Rh-Cu-Al compound RhCu2Al3 [No. 164] by HISS -> density of states N(E) averaged over approximately EF ± 0.2 eV 0.172 states/eV per atom
Pt-Cu compound Pt5Cu [No. 12], (100) facet, film 17.4 angstroms in thickness by MS1 -> work function Φ 5.82 eV
Mn2Cr3GaS8 (manganese chromium gallium sulfide) [No. 166], substitutional Fe on the Mn site, sublattice concentration 1/4 by r²SCAN+rVV10 -> substitution energy E_sub 1.40 eV
Pt3Cu [Cmmm], neutral Pt-on-Cu antisite, 32-atom cell by DFT-PBEsol -> density of states N(E) averaged over approximately EF ± 0.4 eV 1.007 states/eV per atom
Ta-W-Mo compound Ta3WMo [No. 12], (110) facet, film 8.6 angstroms in thickness by DFT-HSE06 -> work function Φ 4.27 eV
double perovskite MgLa2GeO6, substitutional Al on the Ge site, sublattice concentration 1/4 by optB86b-vdW -> computed maximum gap around the Fermi energy 4.310 eV, computed energy separation between the highest filled and lowest empty states 0.000 eV
Ca4Pd2Au [R-3m], (10-11) surface, 12.7 Å film by r²SCAN+SOC -> surface energy per unit area 0.78 J/m^2
Y4Au4Si3Ge [No. 8] by PET-OMAD-S (machine-learned potential) -> average volume per atom 19.9 Å³ per atom
Ta-Nb-W compound TaNbW6 [No. 44] by SevenNet-l3i5 (machine-learned potential) -> average volume per atom 16.5 Å³ per atom
CdZnSi2P4 [No. 82], substitutional Hg on the Cd site, sublattice concentration 1/5 by GAM -> computed maximum gap around the Fermi energy 1.917 eV, computed energy separation between the highest filled and lowest empty states 1.917 eV
La4SnSb2 (lanthanum tin antimonide) [No. 122], substitutional Ge on the Sn site, sublattice concentration 1/4 by DFT-HSE06 -> density of states N(E) averaged over approximately EF ± 0.4 eV 0.765 states/eV per atom
Sr-Pd-Ga compound Sr2PdGa3 [No. 187], (11-20) facet, film 8.7 angstroms in thickness by DFT (LDA) -> density of states N(E) averaged over approximately EF ± 0.2 eV 0.733 states/eV per atom
Au-Cu-In compound AuCu3In [No. 74], (001) facet, film 19.1 angstroms in thickness by optPBE-vdW -> work function Φ 4.50 eV
Ti5TaSb2 (titanium tantalum antimonide) [No. 115], neutral Ti-on-Sb antisite, supercell of 32 atoms by r²SCAN+SOC -> density of states N(E) averaged over approximately EF ± 0.4 eV 1.260 states/eV per atom
Ni-Cu-Ga compound Ni3Cu2Ga [No. 65], (100) facet, film 3.7 angstroms in thickness by DFT-r2SCAN -> work function Φ 4.83 eV
ZnS (zinc sulfide) [No. 156], substitutional As on the Zn site (site 1 of 8), sublattice concentration 1/24 by r²SCAN+rVV10 -> total spin magnetic moment of the cell 1 Bohr magnetons, maximum local spin moment 0.357 Bohr magnetons
Zn4SnSi3P8 [C2] by DFT-HSE06 -> average volume per atom 19.9 Å³ per atom
Ca2Nb3O8 (calcium niobium oxide) [No. 12], substitutional Ta on the Nb site (site 2 of 2), sublattice concentration 1/6 by r²SCAN+SOC (remark: doubtful: the average over energy may be far from the value at the Fermi level itself, and can even change the other way) -> density of states N(E) averaged over approximately EF ± 0.4 eV 0.165 states/eV per atom
Na4AgCl5 (sodium silver chloride) [No. 12], substitutional Te on the Cl site (site 2 of 3), sublattice concentration 1/15 by optB88-vdW -> computed maximum gap around the Fermi energy 2.156 eV, computed energy separation between the highest filled and lowest empty states 0.000 eV
B2 VRu by vdW-DF3-opt2 -> density of states N(E) averaged over approximately EF ± 0.4 eV 1.651 states/eV per atom
IrRh3 [I4/mmm], (100) surface, 3.8 Å film by PET-MAD-S 1.6 (machine-learned potential) -> surface energy per unit area 2.70 J/m^2
HfNb2VN4 [P3m1], (11-20) surface, 5.9 Å film by DFT-PBEsol -> work function Φ 3.85 eV
Pb5S2SeTe2 [C2/m], (010) surface, 8.7 Å film by DFT-HSE06 -> IP 5.00 eV
rhombohedral LiNbO3 [No. 161] by evGW@r²SCAN -> computed maximum gap around the Fermi energy 5.833 eV, computed energy separation between the highest filled and lowest empty states 5.833 eV; vs expt.: optical gap = 3.78 eV (ferroelectric, direct, optical absorption)